r²SCAN run on rhombohedral CuFeSb (R3m), Co at the Cu position (CoCu) (8-fold site), site fraction 1/8 (remark: doubtful) finished: total magnetization of the cell = 24.07 μB
LDA run on delafossite CuAlO2 (R-3m), Ti substituting for Cu, 1 in 13 (remark: doubtful: the moment doesn't fit the electron count, so bands are partly filled on this k-mesh) finished: total magnetization of the cell = 2.786 μB, largest atomic spin magnetic moment = 1.207 μB
r²SCAN run on 1T-NbS2 (P-3m1), V substituting for Nb, 1 in 9 (remark: doubtful) finished: total magnetization of the cell = 2.256 μB
PBEsol run on monoclinic MgAg2MnO4 (P2/m), neutral vacancy on the Ag sublattice (VAg) (site 1 of 2), 32 atoms per supercell finished: total magnetization of the cell = 11 μB, largest atomic spin magnetic moment = 2.728 μB
BLYP run on B20 FeSi, Ir at the Si position (IrSi), 12.5% Ir substitution (remark: doubtful: the moment doesn't fit the electron count, so bands are partly filled on this k-mesh) finished: total magnetization of the cell = 10.43 μB, largest atomic spin magnetic moment = 1.992 μB
HISS run on rhombohedral MgCr3Fe2O8 (R3m), neutral vacancy on the O sublattice (VO) (next to 2 Cr and 2 Fe), 28 atoms per supercell finished: total magnetization of the cell = 16 μB, largest atomic spin magnetic moment = 4.048 μB
rMS-RPBEl run on stannite-type Cu2HgSiTe4, Pb at the Hg position (PbHg), site fraction 1/4 (remark: doubtful) finished: total magnetization of the cell = 0.162 μB, largest atomic spin magnetic moment = 0.018 μB
revTPSS run on trigonal CdSb2O6 (P-31m), Sn at the Sb position (SnSb), site fraction 1/6 finished: total magnetization of the cell = 1 μB, largest atomic spin magnetic moment = 0.087 μB